Computed values

[rVV10] ZrS₂I₂ (P1̄, No. 2), two-dimensional structure, 2-layer slab: IP = 6.03 eV
[HSEsol] ordered Mg₀.₅Cd₀.₅O(010) (Pmmn, No. 59), 6.7 Å slab: IP = 5.79 eV